Calculations on the (100) facet of PtNiSi2 in #31 (slab thickness = 7.0 Å) with PET-OMat-S (machine-learned potential) yield a γ_surf of 1.49 J m⁻². Calculations on the (11-20) facet of ordered Cd0.5Zn0.5O in #160 (slab thickness = 5.0 Å) with PBEsol yield a γ_surf of 0.82 J m⁻².